Calculations on a (110) film of MoPtPd (about 11 Å thick (on the ordered crystal's own axes), with Ag for the outermost Pd) with PBEsol yield an electronic DOS in a window of about ±0.2 eV centered on the Fermi energy of 0.687 states/eV per atom.
Calculations on the (110) surface of Mn2Au3Al (space group P4mm) (4.8 Å film) with HSE06 (remark: doubtful) yield an electronic DOS in a window of about ±0.2 eV centered on the Fermi energy of 0.317 states/eV per atom and a spin polarization near E$_F$ of -9.24 %.